Calculated properties

crystal  space group  experiment  theory  remark  result
K2TcOF4  P4/mmm  -  DFT-HSE06  -  volume per atom 17.6 Å^3/atom
orthorhombic BaYbY2O5  Cmcm  -  DFT-PBE  -  enthalpy of formation -3.15 eV atom⁻¹
tetragonal ordered BeSe0.5S0.5  P-4m2  -  r2SCAN with spin-orbit coupling  -  signed inversion gap at the r2SCAN level (positive if normal, negative if inverted) 3.19 eV
tetragonal LiMnSb  P4/nmm  -  DFT-r2SCAN  -  highest magnetic moment on any atom 4.24 Bohr magnetons; spontaneous magnetization 0.00 T; energy advantage of parallel spin alignment over the best alternative arrangement -294 meV per magnetic atom
rhombohedral iron oxyhydroxide  R3m  -  DFT-r2SCAN  -  net spin moment 0.62 μB per atom
monoclinic Sr2LuTaN4  P2/m  -  DFT-HSE06  -  net spin moment 0.00 μB per atom
6H-BaFeO3  P63/mmc  BaFeO3 (perovskite type): density = 6.303 g/cm³ (X-ray cell volume)  r2SCAN+U  -  mass per unit volume 6.24 g/cm3; E_hull (compound itself excluded from the hull) 21 meV atom⁻¹; DOS at the Fermi level 0.21 per eV per atom
cubic La3Au3Sb4  I-43d  -  DFT-r2SCAN  -  net spin moment 0.00 μB per atom
Mg5Ni3Sb  C2  -  DFT-r2SCAN  -  volume per atom 16.9 Å^3/atom
orthorhombic Sr5Cu2F12  C222  -  r2SCAN+rVV10  -  enthalpy of formation -3.58 eV atom⁻¹
orthorhombic palladium diarsenide  Pnnm  -  DFT-r2SCAN  -  top of the filled d band -2.75 eV
triclinic TlAgF6  P-1  -  AFQMC on cohesion (against r2SCAN)  -  auxiliary-field quantum Monte Carlo correction to the cohesive energy -0.17 eV atom⁻¹
Li7B2N4(N3)  Cm  -  DFT-r2SCAN  -  enthalpy of formation -0.71 eV atom⁻¹
rhombohedral RbLuS2  R-3m  -  DFT-HSE06  -  theoretical smallest valence-to-conduction band separation at the same k-point 4.13 eV
tetragonal beryllium imide  P4/nmm  -  DFT-HSE06  -  theoretical energy band gap 5.21 eV
triclinic C4H8S2  P-1  -  r2SCAN+rVV10  -  volume per atom 9.8 Å^3/atom
orthorhombic NaAlVO4  Cmc21  -  r2SCAN+U  -  enthalpy of formation -2.68 eV atom⁻¹
cubic ZrCoNi4  F-43m  -  DFT-r2SCAN  -  enthalpy of formation -0.28 eV atom⁻¹
monoclinic lithium barium phosphate  Cc  -  DFT-PBE  -  enthalpy of formation -2.70 eV atom⁻¹
K2BaAg2(CN)4  I-4m2  -  DFT-r2SCAN  -  enthalpy of formation 0.00 eV atom⁻¹
cubic FeCr4S8  F-43m  -  DFT-r2SCAN  -  mass per unit volume 3.62 g/cm3; cohesion energy 4.13 eV atom⁻¹; DOS at the Fermi level 0.50 per eV per atom
monoclinic Sm30O44(O2)  Cm  -  DFT-HSE06  4f levels left out  theoretical smallest valence-to-conduction band separation at the same k-point 5.24 eV
cubic Cs3SbO4  P-43m  -  the RPA on the volume (on PBEsol's orbitals)  -  RPA equilibrium volume 27.63 Å^3/atom
orthorhombic cadmium germanium nitride  Pna21  -  DFT-r2SCAN  -  mass per unit volume 6.74 g/cm3; E_hull (compound itself excluded from the hull) -7 meV atom⁻¹; cohesion energy 3.74 eV atom⁻¹